DFT results

crystal; symmetry; system; functional; remark; result
RuGaCl6; #148; -; SevenNet-l3i5 (machine-learned potential); without LO-TO splitting; top zone-centre optical mode 272 cm-1
VCr2MgB4; Pmmm; -; DFT-r2SCAN; -; E_f -0.40 eV per atom
HgZn6Te7; #119; -; Stillinger-Weber (force field); -; "modulus of rigidity (Hill average) 18.81 GPa; Young's modulus (Voigt–Reuss–Hill average) 50.10 GPa; C11 77.50 GPa; C12 32.58 GPa; C13 39.14 GPa; C33 69.92 GPa"
Ge3Si6C; #44; -; DFT-PBEsol; -; E_f 0.21 eV per atom
Mg2Hg3Te5; #119; biaxially strained by +1.6% in the (001) plane, cell otherwise fixed; DFT-HSE06; -; "calculated smallest direct gap 0.960 eV; strain energy 4.537 meV per atom; average in-plane normal stress (+ tensile, − compressive) 1.271 GPa"
MnPdP; #189; 120° magnetic order; DFT-r2SCAN; -; calculated bandgap 0.00 eV
Ti4SnSiC2; #187; +1% strain applied along the [11-20] axis; MACE-MPA-0 (machine-learned potential); -; volume per atom 14.0 Å^3/atom
Tl2RuCl2Br4; #12; -; SOGGA; -; net magnetic moment μ 0.22 μ_B/atom
ScInAl2O6; #8; -; SevenNet-0 (machine-learned potential); -; E_f -2.71 eV per atom
F; #69; external pressure of 2 GPa; rev-vdW-DF2; -; effective mass of electrons 1.29 m_0
infinite-layer SrCuO2; P4/mmm; at 8 GPa; OFR2; -; volume per atom 12.3 Å^3/atom
Cr2OSBr2; Pmmn; at 1 GPa; PBEsol+DMFT; -; "largest screened d-shell local moment in the paramagnetic phase 3.081 μ_B; largest instantaneous d-shell moment m_inst 3.260 μ_B"